Simulation summary

crystal	space group	system	method	remark	result
HfAgZn	-	film, in (100) orientation,, film thickness ~8 Å, plane indexed on the ordered lattice, Au replacing the outermost Ag atoms	DFT-PBEsol	-	density of states within about 0.2 eV of the Fermi level 0.843 states/eV per atom
(11-20) WMoCr surface	P3m1, no. 156	4.3 Å slab	hybrid DFT (HSE06)	doubtful	density of states within about 0.2 eV of the Fermi level 0.834 states/eV per atom
(111) L12 TiAl3 surface	-	6.8 Å slab	BLYP	-	density of states within about 0.2 eV of the Fermi level 0.573 states/eV per atom
(110) Ti4CO surface	I41md, no. 109	7.4 Å slab	hybrid DFT (HSE06)	-	density of states within about 0.2 eV of the Fermi level 0.637 states/eV per atom
Pt6Ga8Si	R-3	(0001) surface, 10.5 Å film	DFT-PBEsol	-	density of states within about 0.2 eV of the Fermi level 0.359 states/eV per atom
(11-20) TiCrAlC surface	P-6m2, no. 187	4.4 Å slab	hybrid DFT (HSE06)	-	density of states within about 0.2 eV of the Fermi level 0.280 states/eV per atom
Li2MgIn	Fm-3m	(110) surface, 14.1 Å film	DFT-PBEsol	-	density of states within about 0.2 eV of the Fermi level 0.403 states/eV per atom
(010) Pd5Au surface	C2/m, no. 12	16.6 Å slab	HSE12s	doubtful	density of states within about 0.2 eV of the Fermi level 1.251 states/eV per atom
(100) PrCoGe surface	P4/nmm, no. 129	4.1 Å slab	BEEF-vdW	-	density of states within about 0.2 eV of the Fermi level 2.133 states/eV per atom; spin polarisation near the Fermi level 90.59 %; largest spin moment on one atom 2.132 μB
Hf2IrAl3	P63/mmc	(10-10) surface, 4.5 Å film	DFT (LDA)	-	density of states within about 0.2 eV of the Fermi level 1.086 states/eV per atom
(11-20) BaRh2Sb surface	R-3m, no. 166	4.5 Å slab	hybrid DFT (HSE06)	-	density of states within about 0.2 eV of the Fermi level 0.637 states/eV per atom
HfZr2Rh2NiAl3	Amm2	(010) surface, 18.2 Å film	hybrid DFT (HSE06)	-	density of states within about 0.2 eV of the Fermi level 0.441 states/eV per atom
(001) Au3CuGa2 surface	Pmmn, no. 59	10.8 Å slab	GAM	-	density of states within about 0.2 eV of the Fermi level 0.322 states/eV per atom
Ti4InSnC2	P-6m2	(11-20) surface, 7.8 Å film	HSE12s	-	density of states within about 0.2 eV of the Fermi level 0.455 states/eV per atom
(110) SrMg4 surface	I4/m, no. 87	5.1 Å slab	r2SCAN+SOC	-	density of states within about 0.2 eV of the Fermi level 0.569 states/eV per atom
(001) Ti3CuAl2 surface	P2/m, no. 10	20.5 Å slab	r2SCAN+D3(BJ)-ATM	-	density of states within about 0.2 eV of the Fermi level 1.024 states/eV per atom